Simulation summary

AsP<sub>3</sub> [Cm], Sn atom occupying an As lattice site, substituted fraction x = 1/12 | optPBE-vdW | energy of substitution 0.30 eV
Mn<sub>2</sub>Al<sub>3</sub>Cd<sub>9</sub> [C2] | PET-OMat-S (machine-learned potential) | formation energy 0.12 eV atom⁻¹